DFT results

cubic CdPd2Ag (space group Fm-3m) was studied in AM05, where its volume equals 16 Å³ per atom.
rhombohedral CaCu2In (space group R-3m) was studied in hybrid DFT (HSE06), where its volume equals 22 Å³ per atom.
trigonal Mn2Ga3 (space group P-3m1) (spins alternating (11-20) planes) was studied in DFT (r2SCAN), where its calculated band gap equals 0.0 eV.
cubic MoFe4Au (space group F-43m) (-1% biaxial strain in the (001) plane) was studied in DFT (PBEsol) (remark: doubtful), where its calculated band gap equals 0.0 eV.
Within DFT (r2SCAN), monoclinic C6H10O6 (space group C2) (at 2 GPa) is found to have a calculated band gap of 4.7 eV.
orthorhombic VBr2Cl (space group Ama2) was studied in r2SCAN+rVV10, where its formation energy equals -1.5 eV per atom.
Within DFT (PBEsol), KAgCl3 (space group R-3c) (+1.6% biaxial strain in the (0001) plane) is found to have a density of states within about 0.2 eV of the Fermi level of 0.262 states/eV per atom, an energy relative to the unstrained cell of 1.796 meV/atom and a mean in-plane stress, positive in tension of 0.757 GPa.
Within r2SCAN+SOC, Sr2PtAuGa12 (space group I4/mmm) (+3% biaxial strain in the (100) plane) is found to have a density of states within about 0.4 eV of the Fermi level of 0.283 states/eV per atom.
rhombohedral Ta6Nb6PdPt3 (space group R3) was studied in OFR2, where its density of states within about 0.4 eV of the Fermi level equals 1.023 states/eV per atom.
rhombohedral ZrSnSi4CGe5 (space group R3) was studied in DFT (PBEsol), where its reflectance at 589 nm equals 56.89 %, its refractive index at 589 nm equals 3.685, its extinction coefficient at 589 nm equals 3.499, its refractive index at 193 nm equals 0.867 and its extinction coefficient at 193 nm equals 2.453.
Within DFT (PBEsol), monoclinic Ba2SrMgS4 (space group P2/m) is found to have a lowest optical phonon at the zone centre (negative if imaginary) of 44.91 cm⁻¹.
tetragonal NdPd2Pb2 (space group I4/mmm) was studied in mBEEF (remark: not the ground state; doubtful), where its density of states within about 0.2 eV of the Fermi level equals 1.026 states/eV per atom and its spin polarisation near the Fermi level equals 45.43 %.
C12H12S4 (space group P21/c) (at 4 GPa) was studied in HSE06+D3(BJ) (remark: doubtful: the cell isn't fully relaxed), where its calculated smallest direct gap equals 1.927 eV and its hole mass (harmonic mean over directions) equals 0.615 m_e.
Within TASK, orthorhombic Sc2SSe2 (space group Immm) is found to have a mean electron effective mass of 0.53 electron masses.
alpha-PbO (+2% uniaxial strain along [100]) was studied in DFT-LDA, where its mean electron effective mass equals 0.29 electron masses.
TiTa3Si2C6 (space group P3m1) was studied in DFT (r2SCAN), where its density of states within about 0.4 eV of the Fermi level equals 0.237 states/eV per atom.